1. β-Si3N4(0001) slab with 6.0 OH and 6.0 NH surface sites per nm², reaction O-H* + AlMe3 → O-AlMe2* + CH4 (first ligand exchange), cell area 1.50 nm²: transition-state theory on rev-vdW-DF2//r2SCAN+rVV10 (remark: r2SCAN+rVV10 missed its lab check on barriers) log10 of the rate of crossing the barrier in s⁻¹ (from the gas at 1 Torr, per free site, 200 °C) 4.8, log10 of the rate of crossing the barrier in s⁻¹ (from the gas at 1 Torr, per free site, 300 °C) 3.9, log10 of the rate of crossing the barrier in s⁻¹ (from the gas at 1 Torr, per free site, 400 °C) 3.4, log10 of the rate constant of crossing the barrier in s⁻¹ (from the adsorbed state, 100 °C) 5.8, log10 of the rate constant of crossing the barrier in s⁻¹ (from the adsorbed state, 200 °C) 7.3, log10 of the rate constant of crossing the barrier in s⁻¹ (from the adsorbed state, 300 °C) 8.3
2. Si2N2O in Cmc21, F on O's site next to N on O's site, in its lowest form at each charge: HSE06 hybrid DFT (remark: not checked against measurements) transition level above valence band (+1/0) 1.43 eV, pressure coefficient of the transition level's height above the valence band (+1/0) 7 meV/GPa, pressure coefficient of the transition level's depth below the conduction band (+1/0) 51 meV/GPa
3. α-quartz SiO2 in P3221, B on Si's site next to Hf on Si's site, charge 0, spin 1/2, about C1 symmetry, nucleus: Si with 4 O at 1.60 to 1.62 Å, 3.35 Å from the atom with the most spin: DD-PBE0 on HSE06 geometries (remark: the isotropic part lacks core polarization) isotropic ²⁹Si hyperfine coupling a 0.49 MHz, axial ²⁹Si hyperfine coupling b (A∥ = a + 2b) -0.31 MHz
4. Mo(110) (clean surface), Al atom (bonded to C, and to 3 Mo of the surface) of intact adsorbed AlHMe2, at a coverage of 0.89/nm²: r2SCAN+rVV10 (remark: partly dissociated, with a bond stretched by over 18%; at best metastable, as a reacted form is lower) bond length Al-C 1.95 Å, shortest bond length Al-Mo (to the surface) 2.66 Å, longest bond length Al-Mo (to the surface) 2.77 Å, height above the adsorbate-free surface's top heavy atom 2.1 Å
5. gaseous Mo(HCOO)(OH)Cl4: ωB97X-D3(BJ) (remark: a species has a lower, rearranged form) dipole moment 3.03 D
6. the reaction RuCl2(CO)3* → RuCl2(CO)2* + CO* on Ru(0001) precovered with 3.9 Cl per nm², 1.02 nm² cell: r2SCAN+rVV10//rev-vdW-DF2 (remark: the same calculation in rev-vdW-DF2 missed its lab check on clean surfaces' barriers; the layer rearranges into a higher form than its reference, and a lower one may exist; the saddle has no imaginary mode on a rigid slab) activation barrier from the adsorbed reactant 0.05 eV
7. cubic diamond (C), substitutional iron, minimum-energy configuration at every charge state: r2SCAN meta-GGA (remark: one charge would lose its carrier to a band) transition level above valence band (+1/0) -0.07 eV, pressure coefficient of the transition level's height above the valence band (+1/0) -2 meV/GPa, pressure coefficient of the transition level's depth below the conduction band (+1/0) 7 meV/GPa
8. monoclinic HfO2 in P21/c, No. 14, defect pair of tungsten substituting for hafnium and zirconium substituting for hafnium, charge +1, spin 1/2, about C1 symmetry, nucleus: O with 1 W at 2.09 Å and 3 Hf at 2.19 to 2.31 Å, 2.09 Å from the atom with the most spin: DD-PBE0 on HSE06 geometries isotropic ¹⁷O hyperfine coupling a 0.24 MHz, axial ¹⁷O hyperfine coupling b (A∥ = a + 2b) -5.75 MHz, quadrupole coupling eQVzz/h of ¹⁷O -2.73 MHz, net spin on the atom (in its Voronoi cell) 0.041 electrons
9. amorphous In-Ga-Zn oxide (In:Ga:Zn = 1:3:6), Zn atom (bonded to 4 O; 3.30 Å from the defect) at an O vacancy (charge +2; the missing O was bonded to 1 Ga and 3 Zn; nearest metals Zn at 1.7 Å, Ga at 2.3 Å, Ga at 2.6 Å, Zn at 2.8 Å and Zn at 2.8 Å): HSE06 on r2SCAN geometries (remark: such values missed their lab check; a learned potential made the glass; includes a lasting rearrangement of the glass) quadrupole coupling C_Q of ⁶⁷Zn -21.9 MHz
10. hydroxylated monoclinic ZrO2(-111), with 4.5 bridging OH per nm², surface Zr atom (bonded to 6 O, and to Cl of the adsorbate; 1.6 Å below the adsorbate-free surface's top heavy atom) beside the adsorbed product of the step O-H* + O-HfCl3* → (O)2HfCl2* + HCl (earlier: HfCl4 binds at O-H and loses Cl as HCl), coverage 0.75 per nm²: r2SCAN on r2SCAN+rVV10 geometries (remark: the product may have lower forms) Bader charge of Zr (ground state) 2.64 e, Bader charge of Zr (with the core hole, counting its charge) 2.69 e
11. hydroxylated α-Al2O3(0001) (15.3 bridging OH/nm²), band of the symmetric N-C stretch of CH3 bonded to N (mixed with the bend of OH bonded to two Al; rock of CH3 bonded to N; one mode per cell) at the reacting site before the step O-H* + O-SiMe2(NMe2)* → (O)2SiMe2* + HNMe2 (earlier: SiMe2(NMe2)2 binds at O-H and loses NMe2 as HNMe2), 1.4 nm² surface cell: GGA-PBEsol mean length of the stretching bonds 1.453 Å
12. AlFe in Pm-3m, No. 221, under (110)[001] shear, all other stress components relaxed: r2SCAN meta-GGA (remark: a lower, probably false magnetic state was set aside; run without spin, though a magnetic state lies lower at the highest stress; past the first instability in r2SCAN) stiffness of the softest long-wavelength acoustic wave (at 17.5% shear strain) 42.6 GPa, stiffness of the softest long-wavelength acoustic wave (at 21% shear strain) 22.0 GPa